DFT results

At the PBEsol ΔSCF on r2SCAN+rVV10 geometries level, a Si atom (bonded to 3 H and N) of intact adsorbed SiH3(NiPr2) on bare β-Si₃N₄ (0001) surface (at a coverage of 0.67/nm²) (remark: its lab check passed, but had no case like this; the surface is metastable, as it has a lower form; at best metastable, as a reacted form is lower) shows a core-level Si 2p3/2 binding energy (from the vacuum level of the adsorbate-free surface, calibrated to one measured line) of 107.47 eV and a core-level Si 2p3/2 binding-energy shift (relative to the substrate's own line) of 0.75 eV.